PBEsol+SOC run on HfPtVS6 (P312) finished: calculated E_gap = 0.00 eV
rev-vdW-DF2 run on Cu2TeBr6 (R-3) finished: calculated E_gap = 1.19 eV
DFT-PBEsol run on YMnRh2 (Pmmm) finished: calculated E_gap = 0.00 eV
DFT-HSE06 run on ordered Ca3As1.5P0.5 (Cm) finished: calculated E_gap = 1.55 eV
SOGGA run on Co2Cu2NiAl5 (P-1) finished: calculated E_gap = 0.00 eV
HSE12s run on EuNi4Sb2 (P42/mnm) finished: calculated E_gap = 0.00 eV
DFT-HSE06 run on ordered KAl0.5Ga0.5Se2 (C2), C2 order with 100% unlike pairs finished: calculated E_gap = 3.57 eV
DD-r2SCANH run on monoclinic tetrathiafulvalene (C6H4S4) finished: calculated E_gap = 3.08 eV
PBE0 run on ordered Sn2PbS0.5Te2.5 (P3m1), -1.5% uniaxial strain along [11-20] (remark: doubtful: the cells may differ in a second way, such as a distortion that only some of them made, so their differences needn't come from the stated change) finished: calculated E_gap = 0.99 eV
evGW0@r2SCAN run on BeZn3S3Se (Cm) finished: calculated E_gap = 4.07 eV
vdW-DF-cx run on NaTe3 (C2/m) finished: calculated E_gap = 0.00 eV
DFT-HSE06 run on Pb4Cd2Te5Se (C2/m), -3% biaxial strain in the (001) plane finished: calculated E_gap = 0.28 eV